Calculated properties

1. (-111)-oriented monoclinic HfO2 after surface hydroxylation (2.3 × 10¹⁴ terminal and 2.3 × 10¹⁴ bridging OH groups/cm²), surface Hf atom (bonded to 6 O, and to I of the adsorbate; 1.6 Å below the adsorbate-free surface's top heavy atom; one of 3 alike) beside intact adsorbed TiI4, adsorption density 0.76 nm⁻²: HSE06 ΔSCF on r2SCAN+rVV10 geometries (remark: its lab check passed, but had no case like this; its calibration, in a metal, may not carry over; a bond of the surface opens; less sure for a transition metal in a compound) Hf 4f7/2 core ionization energy (relative to the vacuum level of the surface with no adsorbate, calibrated using one experimental peak) 21.49 eV